Computed values

Within DFT-PBEsol, Ba$_{2}$TlNbO$_{6}$ (R-3, no. 148) (uniaxial strain ε = -0.8% along [0001]) is found to have a ΔE vs. the undeformed cell of 0.451 meV atom⁻¹ and a uniaxial stress σ (positive in tension) of -1.237 GPa. Within MACE-MPA-0 (machine-learned potential), SrCoZnGa$_{2}$ (P4/mmm, no. 123) is found to have a Hill shear modulus of 38.72 GPa, a Hill Young's modulus E$_{H}$ of 97.62 GPa, an elastic tensor component C$_{11}$ of 183.2 GPa, an elastic tensor component C$_{12}$ of 11.72 GPa, an elastic tensor component C$_{13}$ of 13.57 GPa and an elastic tensor component C$_{33}$ of 168.0 GPa. potassium hexahydridosilicate (Fm-3m, no. 225) was studied in PET-MAD-S 1.6 (machine-learned potential), where its volume equals 12.9 Å3/atom. In5AlP6 (Pm) (+2.25% biaxial strain in the (010) plane, other dimensions held) was studied in DFT-HSE06, where its nearest-neighbor distance averaged over all atoms equals 2.524 angstrom, its shortest center-to-vertex distance in the In coordination polyhedron equals 2.558 angstrom and its longest center-to-vertex distance in the In coordination polyhedron equals 2.641 angstrom. Within DFT-HSE06, Li$_{2}$NiPbO$_{4}$ (P2/m, no. 10) is found to have a heat of formation of -1.42 eV atom⁻¹. Within HISS, Ti$_{5}$Mo$_{4}$Ir (P4/mmm, no. 123) is found to have a calculated VBM–CBM gap of 0.00 eV. TaPd$_{6}$Zn (P4/mmm, no. 123) (at 9 GPa) was studied in DFT-PBEsol, where its volume equals 14.0 Å3/atom. Within DFT (LDA), Ni3AgCu2Au2 (R3m) is found to have a near-Fermi-level density of states (DOS, window half-width ≈ 0.2 eV) of 0.830 states/eV per atom. ZnAlPSe (R3m, no. 160) was studied in WC, where its elastic tensor component C$_{13}$ equals 40.19 GPa, its elastic tensor component C$_{33}$ equals 140.1 GPa, its elastic tensor component C$_{44}$ equals 32.46 GPa, its isotropic Poisson ratio (VRH) equals 0.282, its longitudinal sound speed in the polycrystalline material equals 5.641 km/s and its polycrystalline transverse sound velocity equals 3.107 km/s. Ta$_{3}$NbW$_{2}$C$_{3}$ (P3m1, no. 156) (P3m1 site ordering, fraction of unlike pairs = 0%) was studied in DFT-r2SCAN, where its volume equals 13.4 Å3/atom. Within DFT-PBEsol, L21 TiFe$_{2}$Ga (biaxial ε$_{∥}$ = +1.5%, (001) plane) is found to have a magnetic moment of 0.22 μB/atom. Within DFT-r2SCAN, RbCuCaS$_{2}$ (Cmme, no. 67) is found to have a volume of 29.0 Å3/atom.